According to PBEsol, rhombohedral Ga1 O3 Sc1 (space group R3m, no. 160) has a calculated band gap of 2.1 eV.
According to GFN1-xTB (tight binding), a sheet of NbMoS4 has a density of states within about 0.2 eV of the Fermi level of 0.723 states/eV per atom.
At the revTPSS level, monoclinic Ge1 Ni3 Pt1 Si3 (space group Pm, no. 6) (+2% [100] uniaxial strain) shows a density of states within about 0.2 eV of the Fermi level of 0.301 states/eV per atom.
At the HSEsol level, cubic ordered Mg0.75Cd0.25O (space group Pm-3m, no. 221) shows a calculated band gap of 2.5 eV.
According to PBE, trigonal Ge13 Pb3 (space group P3m1, no. 156) has a formation energy of 0.2 eV per atom.
According to LDA, tetragonal Mo1 N2 V1 (space group P4/mmm, no. 123) (under 3 GPa pressure) has a volume of 9 Å³ per atom.
According to r2SCAN, rhombohedral ordered ZnSe0.2Te0.8 (space group R3m, no. 160) has a formation energy of -0.6 eV per atom.
At the r²SCAN+SOC level, a free-standing 2D crystal of Mo1 O6 Te1 (lattice parameters set to WMoO6 values) shows a calculated smallest direct gap of 0.469 eV.